Calculated properties

Calculations on a gain peak (mostly the umbrella of CH3 bonded to Si) in the infrared difference spectrum (after less before, reacting groups only, field normal to the surface, 20 cm-1 line width) of the step S-H* + SiMe3(NMe2) → S-SiMe3* + HNMe2 on Ge(100)-(2×1), with one SH and one H on each dimer, and every SH on the same side of the row (1.3 nm² cell) with r2SCAN+rVV10 (remark: not checked against measurements; the product may have lower forms) yield an IR band strength gained per cell, quoted for a single line with the same peak height of 15 km/mol.
With rev-vdW-DF2//r2SCAN+rVV10, we obtain for the reaction Fe* + 3 F* + 2 Hhfac(g) → Fe vacancy + FeF(hfac)2(g) + 2 HF(g) at a top Fe atom (originally bonded to 5 F) on fivefold-coordinated site on FeF<sub>3</sub>(01-12) (surface area of 1.33 nm² per cell) (remark: r2SCAN+rVV10 missed its lab check on which materials etch) a ΔE<sub>rxn</sub> per atom removed (overall reaction) of 2.91 eV.